Computed values

| formula | method | remark | enthalpy of formation [eV atom⁻¹] |
|---|---|---|---|
| inverse Heusler Fe2CoGe | OFR2 | doubtful: it includes the strain energy of another functional's geometry | -0.16 |